Computed values

DFT (r2SCAN) run on Mn17Fe12 in I-43m, (110) surface plane finished: ΔE_O* (r2SCAN) = -1.40 eV, ΔE_N* (r2SCAN) = -1.24 eV, r2SCAN-calculated ΔΔE_ads(N − O) = 0.157 eV
DFT (r2SCAN) run on Heusler Ni2TaAl, (110) surface plane finished: ΔE_O* (r2SCAN) = -2.006 eV
DFT (r2SCAN) run on HfGaGe in Cmcm, (131) surface plane, slab: large finished: ΔE_O* (r2SCAN) = -1.702 eV
DFT (r2SCAN) run on Hf2MoIn in P4/mmm, (001) surface plane finished: ΔE_O* (r2SCAN) = -2.72 eV, ΔE_C* (r2SCAN) = 0.46 eV, r2SCAN-calculated ΔΔE_ads(C − O) = 3.173 eV
DFT (r2SCAN) run on hexagonal Ta2N in P-31m, (11-21) surface plane finished: ΔE_O* (r2SCAN) = -2.943 eV
DFT (r2SCAN) run on GdNi4B in P6/mmm, (0001) surface plane finished: ΔE_O* (r2SCAN) = -1.41 eV, ΔE_C* (r2SCAN) = 1.59 eV, r2SCAN-calculated ΔΔE_ads(C − O) = 3.006 eV
DFT (r2SCAN) run on MgPt5P in P4/mmm, (001) surface plane finished: ΔE_O* (r2SCAN) = 0.126 eV, adsorption energy of OOH calculated with the r²SCAN functional = 3.10 eV, difference in adsorption energy (O minus OOH) at the r2SCAN level = -2.98 eV
DFT (r2SCAN) run on TaPt3 in P21/m, (100) surface plane, slab: large finished: ΔE_O* (r2SCAN) = -0.58 eV
DFT (r2SCAN) run on Fe4Ga in I4/m, (121) surface plane finished: ΔE_O* (r2SCAN) = -1.083 eV
DFT (r2SCAN) run on HfZr2N in C2221, (201) surface plane, slab: large finished: ΔE_O* (r2SCAN) = -4.074 eV
DFT (r2SCAN) run on LaRh2B2 in Fddd, (111) surface plane finished: ΔE_O* (r2SCAN) = -2.24 eV, ΔE_C* (r2SCAN) = 1.91 eV, r2SCAN-calculated ΔΔE_ads(C − O) = 4.143 eV
DFT (r2SCAN) run on FeZn in P4/mmm, (101) surface finished: ΔE_O* (r2SCAN) = -0.561 eV
DFT (r2SCAN) run on LaScIr in P4/nmm, (001) surface plane finished: ΔE_O* (r2SCAN) = -2.02 eV, ΔE_N* (r2SCAN) = -1.73 eV, r2SCAN-calculated ΔΔE_ads(N − O) = 0.288 eV
DFT (r2SCAN) run on Pt5GaP in P4/mmm, (001) surface finished: ΔE_O* (r2SCAN) = 0.203 eV, adsorption energy of OOH calculated with the r²SCAN functional = 3.02 eV, difference in adsorption energy (O minus OOH) at the r2SCAN level = -2.82 eV
DFT (r2SCAN) run on La2Cu7Al3 in P2/m, (010) surface plane, slab: large finished: ΔE_O* (r2SCAN) = -1.998 eV
DFT (r2SCAN) run on Fe7Ge in I4/mmm, (001) surface plane finished: ΔE_O* (r2SCAN) = -1.646 eV